Computed values

According to transition-state theory on r²SCAN+rVV10, the reaction O-H* + HfCl4 → O-HfCl3* + HCl at a full inhibitor layer of 2,2,6,6-tetramethyl-3,5-heptanedione (enol) (bound by Hthd + OH* → C11H19O2* + H2O; 1.7 per nm²) on amorphous HfO2 with 6.7 OH per nm² (1.19 nm² cell, gas at 10 Pa) (remark: not checked against measurements; a surface atom is drawn up, over an unknown barrier; an unconfirmed saddle; one patch of a glass that a learned potential made; with estimated vibrations) has a log10 of the net rate per site in s⁻¹, ignoring competing reactions (150 °C) of -8.2, a log10 of the net rate per site in s⁻¹, ignoring competing reactions (250 °C) of -6.9 and a log10 of the net rate per site in s⁻¹, ignoring competing reactions (350 °C) of -5.9.

According to transition-state theory on r²SCAN+rVV10, the reaction NH2* + triazole → C2H2N3* + NH3 (triazole = 1,2,4-triazole) on a-Si$_{3}$N$_{4}$ with 4.3 NH$_{2}$/nm² and 4.3 NH/nm² (1.16 nm² cell, gas at 10 Pa) (remark: this method missed its lab check on sticking probabilities; a lower path may exist; its edge-sharing tetrahedra may be unusually reactive; one patch of a glass that a learned potential made; the slab has a lower form) has a log10 of the net rate per site in s⁻¹, ignoring competing reactions (150 °C) of -5.6, a log10 of the net rate per site in s⁻¹, ignoring competing reactions (250 °C) of -4.6, a log10 of the net rate per site in s⁻¹, ignoring competing reactions (350 °C) of -3.9 and a log10 of the net rate per site in s⁻¹, ignoring competing reactions (450 °C) of -3.4.

According to transition-state theory on ωB97M-V//r²SCAN+rVV10, the reaction Si-H* + EtOH → Si-OEt* + H2 (EtOH = ethanol) on Si(100)-(2×1), with one H on each dimer atom (1.18 nm² cell, gas at 10 Pa) (remark: r2SCAN+rVV10 missed its lab check on sticking probabilities; with estimated vibrations) has a log10 of the net rate per site in s⁻¹, ignoring competing reactions (150 °C) of -13.5, a log10 of the net rate per site in s⁻¹, ignoring competing reactions (250 °C) of -10.8, a log10 of the net rate per site in s⁻¹, ignoring competing reactions (350 °C) of -9.0 and a log10 of the net rate per site in s⁻¹, ignoring competing reactions (450 °C) of -7.6.

According to transition-state theory on rev-vdW-DF2//r²SCAN+rVV10, the reaction [C5H7O2]* + Ru(tmm)(CO)3 → [C5H7O2]Ru(tmm)(CO)2* + CO (Ru(tmm)(CO)3 = tricarbonyl(trimethylenemethane)ruthenium) at a full inhibitor layer of acetylacetone (enol) (bound by Hacac → C5H7O2* + ½ H2; 3.3 per nm²) on Mo(110) (clean surface) (1.54 nm² cell, gas at 10 Pa) (remark: not checked against measurements; a higher saddle may lie on the way; an unconfirmed saddle; with estimated vibrations) has a log10 of the net rate per site in s⁻¹, ignoring competing reactions (150 °C) of -31.6, a log10 of the net rate per site in s⁻¹, ignoring competing reactions (250 °C) of -26.1 and a log10 of the net rate per site in s⁻¹, ignoring competing reactions (350 °C) of -22.4.

At the transition-state theory on r²SCAN+rVV10 level, the reaction [C4H12NSi]* + Ru(tmm)(CO)3 → [C4H12NSi]Ru(tmm)(CO)2* + CO (Ru(tmm)(CO)3 = tricarbonyl(trimethylenemethane)ruthenium) at a full inhibitor layer of bis(dimethylamino)dimethylsilane (bound by SiMe2(NMe2)2 + H* → SiC4H12N* + C2H7N; 0.7 per nm²) on methylated amorphous SiO2 (a model of SiOCH), with 2.8 Si-CH3 and 1.4 OH per nm² (1.45 nm² cell, gas at 10 Pa) (remark: not checked against measurements; an unconfirmed saddle; one patch of a glass that a learned potential made; the slab may have a lower form; with estimated vibrations) shows a log10 of the net rate per site in s⁻¹, ignoring competing reactions (150 °C) of -17.6, a log10 of the net rate per site in s⁻¹, ignoring competing reactions (250 °C) of -14.3 and a log10 of the net rate per site in s⁻¹, ignoring competing reactions (350 °C) of -12.1.

According to transition-state theory on HSE06-D3(BJ)//r²SCAN+rVV10, the reaction C6H6N* + H2 → aniline + H* at a full inhibitor layer of aniline (bound by aniline + OH* → C6H6N* + H2O; 4.2 per nm²) on Cu2O(100) with 5.6 bridging OH per nm² (a model of copper's native oxide) (1.43 nm² cell, gas at 10 Pa) (remark: r2SCAN+rVV10 missed its lab check on layers' densities and losses; a higher saddle may lie on the way; a lower path may exist) has a log10 of the net rate per site in s⁻¹, ignoring competing reactions (150 °C) of -16.4, a log10 of the net rate per site in s⁻¹, ignoring competing reactions (250 °C) of -12.7, a log10 of the net rate per site in s⁻¹, ignoring competing reactions (350 °C) of -10.1 and a log10 of the net rate per site in s⁻¹, ignoring competing reactions (450 °C) of -8.2.

At the transition-state theory on rev-vdW-DF2//r²SCAN+rVV10 level, the reaction O-H* + MoO2Cl2 → O-MoOCl2(OH)* at a full inhibitor layer of aniline (bound by aniline + OH* → C6H6N* + H2O; 3.9 per nm²), less one molecule per cell, on a-Ta$_{2}$O$_{5}$ slab with 4.7 surface OH per nm² (1.27 nm² cell, gas at 10 Pa) (remark: not checked against measurements; an unconfirmed saddle; one patch of a glass that a learned potential made; the product can fall back, so it assumes a further step that takes 1 s; the slab has a lower form; with estimated vibrations) shows a log10 of the net rate per site in s⁻¹, ignoring competing reactions (250 °C) of -8.8, a log10 of the net rate per site in s⁻¹, ignoring competing reactions (400 °C) of -10.0 and a log10 of the net rate per site in s⁻¹, ignoring competing reactions (550 °C) of -10.6.

According to transition-state theory on optB88-vdW//r²SCAN+rVV10, the reaction HfCl4 → HfCl3* + Cl* at a full inhibitor layer of 1,2,4-triazole (bound by triazole → C2H3N3*; 2.7 per nm²), less one molecule per cell, on bare W(110) (1.48 nm² cell, gas at 10 Pa) (remark: not checked against measurements; an unconfirmed saddle; the product can fall back, so it assumes a further step that takes 1 s; with estimated vibrations) has a log10 of the net rate per site in s⁻¹, ignoring competing reactions (150 °C) of -1.9, a log10 of the net rate per site in s⁻¹, ignoring competing reactions (250 °C) of -1.5 and a log10 of the net rate per site in s⁻¹, ignoring competing reactions (350 °C) of -1.2.